2D heterostructure HfSe2/MoSeS by r2SCAN+rVV10 with HSE06 band edges -> electron barrier from the lower sheet into the upper -0.389 eV
ScAlN2(010) [Pmc21] [wurtzite (10-10)]/Ca4P2O(001) [I4/mmm] by r2SCAN+rVV10 with HSE06 band edges -> valence offset (film less substrate) -1.49 eV, conduction offset (film less substrate) 0.688 eV
Pm-3m MgAg(100) on Pna21 MgSiN2(100) by r2SCAN+rVV10 with HSE06 band edges (remark: this method failed a lab check: a barrier's change between two metals on one substrate) -> electron barrier 2.70 eV, hole barrier 2.88 eV
a-ZrO2 covered by V by DFT (r2SCAN) (remark: a learned potential made the glass; this method failed a lab check: effective work function on HfO₂) -> effective work function 3.88 eV
film of TaSi2(0001) [P6422] on HfSe2(0001) [P-3m1] by r2SCAN+rVV10 -> shortest distance across 2.74 Å, interface dipole -0.646 eV
a-Al2O3 covered by TcTi by DFT (r2SCAN) (remark: a learned potential made the glass; this method failed a lab check: effective work function on HfO₂) -> effective work function 4.01 eV
film of Co(10-11) [P63/mmc] on Ca2Si(100) [Pnma] by r2SCAN+rVV10 -> shortest distance across 2.29 Å, interface dipole 3.19 eV
NiAs-type IrSb by r2SCAN+rVV10 -> net magnetic moment 0.00 μB per atom
Ge3LaTi (P63/mmc) by DFT (r2SCAN) -> work of adhesion to Ru(0001) by r2SCAN 2.69 J/m², wetting ratio with Ru(0001) by r2SCAN 0.477
Hg in Cu by DFT (r2SCAN) -> slope of the stacking-fault energy -2.89 mJ/m² per at.%, stacking-fault energy of the pure metal 51.1 mJ/m², volume added per dissolved atom 9.76 Å³
CdGa2O4 (Pnma), (001) surface by DFT (r2SCAN) -> ionization potential 6.49 eV
a-Al2O3 covered by Ga3W by DFT (r2SCAN) (remark: a learned potential made the glass; this method failed a lab check: effective work function on HfO₂) -> effective work function 4.03 eV